Q: What does r2SCAN+U+rVV10, by a search for non-collinear orders give for TiV2Cl6 (titanium vanadium chloride) (space group P-31m)?
A: The net magnetic moment (non-collinear calculation) is 4.00 μB per formula unit.

Q: What does r2SCAN, by a search for non-collinear orders give for RuO(OH) (space group Pmn2_1)?
A: The net magnetic moment (non-collinear calculation) is 1.00 μB per formula unit.